LuIn4GaN6 in C2/m by PET-OMAD-S (machine-learned potential) (remark: without LO-TO splitting) → ω_max(Γ) 577 cm-1
Ti2Hf2C in P-3m1 by WC (remark: doubtful: it includes the strain energy of another functional's geometry) → formation energy from the elements -0.3 eV/atom
TlAgNa2Br3Cl3 in P1 by r²SCAN (remark: doubtful: the cell may not be fully relaxed) → minimum first-shell coordination distance d_min of Br 2.733 Å, d_max from Br to its first coordination shell 3.066 Å
AlIn4Sb5 in Imm2 by r²SCAN → wavenumber of the lowest-lying optical phonon at the Brillouin zone centre (negative if imaginary) 37.97 cm-1, direction-averaged lattice contribution to the thermal conductivity at 300 K 10.55 W/m-K, mean phonon thermal conductivity κ_ph at 300 K, excluding phonon-isotope scattering 10.60 W/m-K
Ag2ZnZr in I-4m2 by optB88-vdW (remark: doubtful: it includes the strain energy of another functional's geometry) → formation energy from the elements -0.1 eV/atom
AuPtCa2P2 in P-6m2 by r²SCAN → cell volume per atom 20 Å^3/atom
MgTa3 in P4/mmm, lattice parameters set to Ta3In values by WC → N(E) within ~0.2 eV of E_F 0.824 states/eV per atom, average v_F 3.777 10⁵ m/s
CuNiSr2As2 in P-6m2 by SevenNet-l3i5 (machine-learned potential) → cell volume per atom 22 Å^3/atom